DFT results

HISS gives FeNb2Ni9 (P4/mmm) a theoretical E_g of 0.00 eV.